Simulation summary

r²SCAN predicts that an ultrathin sheet of PbBi2Te4 (R3m) (1 ML) (remark: doubtful: it includes the strain energy of another functional's geometry) has an enthalpy of formation of -0.3 eV per atom. r²SCAN+D3(BJ) gives an ultrathin sheet of red HgI2 (number of layers: 3) an effective mass of electrons of 0.26 m_e. GGA-PBEsol predicts that the (0001) surface of 4H-Ge (P63/mmc) (6.7 Å film, hydrogen-capped) has a computed E_g of 0.7 eV. PET-OMat-S (machine-learned potential) predicts that the (110) surface of NiCu (Pm-3m) (11.8 Å film) has a surface energy σ of 1.8 J/m2. GGA-PBE predicts that Sc2InAlN4 (Cm) has a bulk modulus K of 193 GPa. GGA-PBEsol gives substitutional C on the P site (CP) (next to 3 Al and 1 In) in In4AlP3As2 (R3m) (dopant: C, 16.7%) (remark: doubtful) a net spin magnetisation per cell of 0.282 Bohr magnetons and a max. atomic spin moment m_s of 0.157 Bohr magnetons. GGA-PBE predicts that substitutional Ge on the Sb site (GeSb) in Na2Mg2SbAs (Pmma) (substituted fraction x = 1/4) (remark: doubtful: it includes the strain energy of another functional's geometry) has a substitution energy E_sub of 1.4 eV. HSE06@PBE predicts that a neutral Si vacancy (site 11 of 11) in SnSi11 (Cm) (36-atom cell) has a computed largest eigenvalue gap in the neighborhood of the Fermi level of 0.758 eV and a computed HOMO-LUMO gap of 0.758 eV. PET-OMat-S (machine-learned potential) gives La2Ni3PdZn3Ge3 (P3m1) a volume per atom of 17 Å3/atom. GGA-PBE predicts that LaB6 (1 1 1) (Pm-3m) (9.5-Å-thick slab) has a density of states N(E) averaged over approximately E_F ± 0.2 eV of 0.074 states/eV per atom. MS2 predicts that WGe2 (I4/mmm) has a density of states N(E) averaged over approximately E_F ± 0.2 eV of 0.291 states/eV per atom and an average Fermi velocity of 4.584 10⁵ m/s. revTPSS gives InAlSb2 (11-20) (R3m) (4.5-Å-thick slab) an electron affinity χ of 3.7 eV. r²SCAN predicts that the (100) surface of TiNbCu2 (P2/m) (9.6 Å film) has a density of states N(E) averaged over approximately E_F ± 0.2 eV of 1.006 states/eV per atom. GLLB-SC gives an ultrathin sheet of Hf3ZrS8 (P-3m1) (1 ML) an effective mass of electrons of 0.46 m_e. DFT-LDA gives KS (P-62m) a computed largest eigenvalue gap in the neighborhood of the Fermi level of 1.216 eV and a computed HOMO-LUMO gap of 1.216 eV. PET-OMat-S (machine-learned potential) predicts that VWSi4 (0 1 0) (Cmmm) (15.6-Å-thick slab) has a surface energy σ of 2.2 J/m2.